DFT results

Task: estimate the RPBE//rev-vdW-DF2 result for the reaction Al(CH3CH(CH2)CH3)F* → AlF* + CH3CH(CH2)CH3* on Al-terminated Al3Ta(110) (remark: the saddle has no imaginary mode on a rigid slab).
Answer: activation barrier from the adsorbed reactant 0.75 eV

Q: What does RPBE//rev-vdW-DF2 give for the dissociation of adsorbed CH₂NH into adsorbed CHNH and H on the Al/Sc-terminated Al₃Sc(111) surface?
A: The activation barrier from the adsorbed reactant is 0.72 eV and the energy of the transition state relative to the gas-phase reactant is -0.59 eV.

Q: What does r²SCAN+rVV10//rev-vdW-DF2 give for Al/Rh-terminated RhAl(110): AlH₂(N(CH₃)₂)* -> AlH(N(CH₃)₂)* + H* (remark: the same calculation in rev-vdW-DF2 missed its lab check)?
A: The activation barrier from the adsorbed reactant is 0.03 eV and the energy of the transition state relative to the gas-phase reactant is -3.65 eV.

Q: What does r²SCAN+rVV10//rev-vdW-DF2 give for the formation of Mo(NH)I₂* and HI* from Mo(HI)(NH)I₂* on the Mo/N-terminated (001) facet of β-phase Mo₂N (remark: the same calculation in rev-vdW-DF2 missed its lab check; a bond is so stretched that an adsorbate may be little more than its pieces; the program warned about an electronic state; the path may not begin at the reactant's pose; only an estimate, as no saddle converged)?
A: The activation barrier from the adsorbed reactant is 0.16 eV.